Simulation summary

formula; case; theory; remark; result
isolated Mo adatom on Cu(111); -; RPBE; the same calculation in r2SCAN+rVV10 missed its lab check on barriers; ΔE_hop, easy direction 0.019 eV
the aqueous cleavage of the Si-Ge bond of SiH(GeH3)(SiH3)-GeH3 (a cluster model of SiGe) by OH⁻; 3 further explicit waters, etchant at 1 mol/L, direct path with no adduct; r²SCAN-D4/SMD//B3LYP-D4; "this method missed its lab check; ωB97M-V's barriers for Ge and SiGe are far above those from measured etch rates"; "effective activation Gibbs energy at 25 °C (maximum rise above the lowest preceding minimum, reactants included) 66.8 kJ/mol; log10 of the Eyring rate constant per bond (s⁻¹) at 25 °C and 1 M etchant 1.1"
gas-phase reaction Ru(PhEt)(dmbd) → Ru(dmbd) + PhEt; PhEt: ethylbenzene, dmbd: 2,3-dimethylbutadiene; PBE0-D3(BJ); not checked against measurements; "bond dissociation enthalpy (BDE) at 298 K 302.4 kJ/mol; reaction entropy ΔSr (298 K, 1 bar) 210 J/(mol K)"
monoclinic Ga2O3; P_i, at the chemical-potential limit giving the lowest formation energy, Δμ(P) = -0.64 eV (elemental reference); r²SCAN with HSE06 band edges; "a lower state may be missing; not checked against measurements"; "ΔEf(q = +2) with the Fermi energy at the VBM -0.39 eV; ΔEf(q = +1) with the Fermi energy at the VBM 1.85 eV; ΔEf(q = 0) with the Fermi energy at the VBM 5.74 eV; ΔEf(q = -1) with the Fermi energy at the VBM 8.40 eV"
Ru (0001), bare; "reaction C6H6N* + NH3 → aniline + NH2* at a full inhibitor layer of aniline (bound by aniline → C6H6N* + ½ H2; 1.9 per nm²), 1.57 nm² surface unit cell"; RPBE//r²SCAN+rVV10; r2SCAN+rVV10 missed its lab check on layers' densities and losses; "barrier height measured from the adsorbed state 0.32 eV; ΔETS (vs. separated reactants) 0.23 eV; ΔE_rxn (separated reactants → adsorbed products) 0.18 eV; ΔE, separated reactants → separated products 0.19 eV; desorption energy of the gaseous by-product 0.01 eV"
one Bi atom on free-standing pristine graphene; -; RPBE on r²SCAN+rVV10 geometries; the same calculation in r2SCAN+rVV10 missed its lab check; "E_ads at the most favorable site, referenced to the isolated atom, positive for binding -0.11 eV; energy of the transition state for crossing the sheet, with the free atom as zero 13.39 eV"
NH adlayer on the Si-terminated CoSi2(111) surface; 1.12 nm² surface supercell; rev-vdW-DF2; "not checked against measurements; the surface itself rearranges; lies above a mixture of thinner and denser layers in rev-vdW-DF2"; "mean reaction energy per adsorbate for forming the adlayer from NH3(g) and H2(g), at 5.4 nm⁻² 0.03 eV; mean reaction energy per adsorbate for forming the adlayer from NH3(g) and H2(g), at 8.1 nm⁻² 0.01 eV; mean reaction energy per adsorbate for forming the adlayer from NH3(g) and H2(g), at 14.3 nm⁻² 0.17 eV"
cubic Al3Zr; at the r2SCAN equilibrium geometry; r²SCAN + spin-orbit coupling + Boltzmann transport with a constant mean free path; the same calculation in r2SCAN missed its lab check; "nH(295 K) from the magnitude of the mean Hall coefficient 2.57 ×10²² cm⁻³; carrier Hall mobility normalised to a mean free path of 1 nm at 295 K 2.49 cm²/Vs"
a-Si3N4 with an areal density of 4.3 per nm² for NH2 and 4.3 per nm² for NH; reaction N-H* + CoCp2 → N-Co(C5H5)* + CpH (CoCp2 = bis(cyclopentadienyl)cobalt), 1.16 nm² periodic slab, gas held at 10 Pa; transition-state theory on optB88-vdW//r²SCAN+rVV10; "r2SCAN+rVV10 missed its lab check on sticking probabilities; a lower path may exist; a spin crossing wasn't calculated; its edge-sharing tetrahedra may be unusually reactive; its electronic state is in doubt; one patch of a glass that a learned potential made; the slab has a lower form"; "log₁₀ of the net reaction rate per surface site (s⁻¹) at 150 °C, side reactions ignored -11.1; log₁₀ of the net reaction rate per surface site (s⁻¹) at 250 °C, side reactions ignored -9.5; log₁₀ of the net reaction rate per surface site (s⁻¹) at 350 °C, side reactions ignored -7.3; log₁₀ of the net reaction rate per surface site (s⁻¹) at 450 °C, side reactions ignored -5.8"
hydroxylated α-Al2O3(0001) (15.3 bridging OH/nm²); ordered monolayer of the silanetriol C2H8O3Si (O-H* + R-Si(OH)3 → O-Si(OH)2R* + H2O, R = ethyl), coverage 3.41 molecules nm⁻², 2 per surface cell; BEEF-vdW on rev-vdW-DF2 geometries; "not checked against measurements; the silanes aren't cross-linked"; ΔE_rxn per molecule (vs uncoated surface + gas, negative if favourable) -0.21 eV
amorphous oxide with a metal composition of In:Ga:Zn = 5:1:3; nearest metal to an H on metal at an O vacancy holding one H (charge +1); HSE06 ΔSCF on r²SCAN geometries; "not checked against measurements; a learned potential made the glass; some sites aren't minima in HSE06; some sites include a lasting rearrangement of the glass"; 1σ spread of the In 3d core-level binding-energy shift over 6 sites where that atom is In 0.33 eV
threefold-coordinated Si atom with one dangling bond and three Si neighbours, near the interface between Si2N2O and Si(001); 1.0 Å into the Si from interface 2, total charge +1, reaction: Si-H → bare Si + H in a nearby bond; HSE06 + transition-state theory with a kT/h prefactor; "one path at one site in one model; the products have a lower arrangement; this method missed its lab check"; "base-10 logarithm of the reverse rate constant (s⁻¹) including zero-point energy at 125 °C 8.0; base-10 logarithm of the reverse rate constant (s⁻¹) including zero-point energy at 400 °C 10.3"
aqueous conversion of [Ca(HPO4)(H2O)7] (dodecahedral, singlet, ligand bound by 1 phosphoryl O, protonated at phosphoryl O) to [Ca(HPO4)(H2O)5] (octahedral, singlet, ligand bound by 1 phosphoryl O, protonated at phosphoryl O); "balanced by liquid water; ligand, in any protonation state: phosphate"; ωB97M-V/SMD//B3LYP-D4 with no outer waters; not checked against measurements; ΔG°(25 °C) -3.6 kJ/mol
aqueous cleavage of the Si-Si bond of SiH3-SiH3 (a cluster model of silicon) by water (helped by NH3); 3 added explicit waters, c(etchant) = 1 mol/L, along the associative path; PBE0-D3(BJ)/SMD//B3LYP-D4; "this method missed its lab check; the change with temperature is unreliable"; log10 of the Eyring rate constant per bond (s⁻¹) at 80 °C and 1 M etchant -0.6
thermal ALD of RhSi on Si-terminated MnP-type RhSi(011) (axes b < a < c) from Rh(acac)(CO)2, then Si3H8; doses: 10 Pa for 2 s then 100 Pa for 10 s, with 5 s purges, acac: acetylacetonate; a mean-field microkinetic model on optB88-vdW//rev-vdW-DF2 (worse than guessing on published processes); "this model missed its lab check; growth from the precursor alone may be false; the precursor already loosens a ligand as it lands; the model has no sink for the precursor's carbon, so any that stays limits growth; saturation is unsure, as dense layers rebuild the surface; no growth of RhSi, with solid SiO2 favoured; that may be false, as this functional puts deposition too far uphill; not yet steady"; "net per-cycle Rh growth at 400 °C 0.064 atoms/nm²; net per-cycle Si growth at 400 °C 0.086 atoms/nm²"
GaP; Si_Ga; HSE06; -; "dNN(Si–P) at q = 0 2.28 Å; silicon displacement from the lattice site in the 0 charge state 0.10 Å"